When the (0001) surface plane of hexagonal Mn1 N3 Sr3 (P6₃/m) (d_slab = 13.0 Å) is calculated with vdW-DF, the electronic density of states near the Fermi level (within about 0.2 eV) is 0.412 states/eV per atom, the spin polarization near E_F is 75.45 % and the maximum site-projected spin moment is 1.201 μB.
When a (0001) film of Fe (about 8 Å thick, with Ag for the outermost Fe) is calculated with AM05, the electronic density of states near the Fermi level (within about 0.2 eV) is 0.941 states/eV per atom, the spin polarization near E_F is 26.48 % and the maximum site-projected spin moment is 0.438 μB.
We ran r2SCAN+SOC on the (010) surface plane of triclinic Mo2 Ta3 W2 (P-1) (d_slab = 17.9 Å) and found that its electronic density of states near the Fermi level (within about 0.2 eV) is 0.672 states/eV per atom.
When the (001) surface plane of orthorhombic Cu6 Pt5 Zn1 (Immm) (d_slab = 17.1 Å) is calculated with vdW-DF3-opt2, the electronic density of states near the Fermi level (within about 0.2 eV) is 0.511 states/eV per atom.
We ran optB86b-vdW on rhombohedral ordered Sn₀.₂₅Ge₀.₇₅ (R3m) and found that its electronic density of states near the Fermi level (within about 0.2 eV) is 0.067 states/eV per atom.
We ran N12 on the (001) surface plane of orthorhombic Ca1 La2 Zn1 (Immm) (d_slab = 18.4 Å) and found that its electronic density of states near the Fermi level (within about 0.2 eV) is 1.704 states/eV per atom.
We ran vdW-DF on the (11-20) surface plane of hexagonal As1 Au1 La1 (P6₃/mmc) (d_slab = 8.8 Å) and found that its electronic density of states near the Fermi level (within about 0.2 eV) is 0.538 states/eV per atom.
When the (0001) surface of Cu3Si (P63/mmc) (8.1 Å film) is calculated with BEEF-vdW, the electronic density of states near the Fermi level (within about 0.2 eV) is 0.268 states/eV per atom.
When the (100) surface plane of tetragonal Co1 Ti4 (I4/m) (d_slab = 7.0 Å) is calculated with DFT-HSE06, the electronic density of states near the Fermi level (within about 0.2 eV) is 0.649 states/eV per atom.
We ran DFT-r2SCAN on the (0001) surface plane of trigonal Cu2 Rh1 (P-3m1) (d_slab = 18.8 Å) and found that its electronic density of states near the Fermi level (within about 0.2 eV) is 0.846 states/eV per atom.
When cubic Ge1 Nb1 (P2₁3) is calculated with HISS, the electronic density of states near the Fermi level (within about 0.2 eV) is 0.292 states/eV per atom.
When the (11-20) surface plane of trigonal dihafnium nitride (P-3m1) (d_slab = 14.4 Å) is calculated with DFT-HSE06, the electronic density of states near the Fermi level (within about 0.2 eV) is 0.457 states/eV per atom.
When the (100) surface plane of tetragonal Ge1 Pt8 (I4/mmm) (d_slab = 16.5 Å) is calculated with r2SCAN+SOC, the electronic density of states near the Fermi level (within about 0.2 eV) is 0.993 states/eV per atom.
We ran DFT-r2SCAN on the (100) surface of Rh3GeBi2 (Cmc21) (5.8 Å film) and found that its electronic density of states near the Fermi level (within about 0.2 eV) is 0.644 states/eV per atom.
When the (10-10) surface of Ca3NiAl3Si2 (P-62m) (5.9 Å film) is calculated with DFT-HSE06, the electronic density of states near the Fermi level (within about 0.2 eV) is 0.736 states/eV per atom.
When the (100) surface plane of orthorhombic Pd3 Se1 (Cmcm) (d_slab = 11.5 Å) is calculated with optB88-vdW, the electronic density of states near the Fermi level (within about 0.2 eV) is 0.618 states/eV per atom.
When the (10-10) surface plane of trigonal Mn3 Pt1 Rh2 (P-3m1) (d_slab = 11.1 Å) is calculated with DFT-r2SCAN, the electronic density of states near the Fermi level (within about 0.2 eV) is 0.592 states/eV per atom, the spin polarization near E_F is 46.89 % and the maximum site-projected spin moment is 4.334 μB.
When the (110) surface plane of monoclinic As2 S1 Sc6 (C2/m) (d_slab = 7.0 Å) is calculated with DFT (LDA), the electronic density of states near the Fermi level (within about 0.2 eV) is 1.550 states/eV per atom.
When NbCu2 (P6/mmm) is calculated with WC, the electronic density of states near the Fermi level (within about 0.2 eV) is 0.297 states/eV per atom and the ⟨v_F⟩ is 5.489 10⁵ m/s.
When the (110) surface of ScHfRhCo (F-43m) (6.7 Å film) is calculated with DFT-PBEsol (remark: doubtful), the electronic density of states near the Fermi level (within about 0.2 eV) is 0.657 states/eV per atom.
When the (010) surface plane of orthorhombic Ti₃Sn (d_slab = 10.4 Å) is calculated with DFT-HSE06, the electronic density of states near the Fermi level (within about 0.2 eV) is 0.859 states/eV per atom.
We ran HSE12s on the (100) surface plane of tetragonal Nb1 Ta2 W5 (I4/mmm) (d_slab = 4.5 Å) and found that its electronic density of states near the Fermi level (within about 0.2 eV) is 0.959 states/eV per atom.
When B19 MoRh (Pmma) is calculated with r2SCAN-L, the electronic density of states near the Fermi level (within about 0.2 eV) is 0.820 states/eV per atom and the ⟨v_F⟩ is 4.974 10⁵ m/s.
When the (10-10) surface plane of trigonal C1 Mo2 Pt1 (P-3m1) (d_slab = 5.0 Å) is calculated with r2SCAN+SOC (remark: doubtful), the electronic density of states near the Fermi level (within about 0.2 eV) is 0.723 states/eV per atom.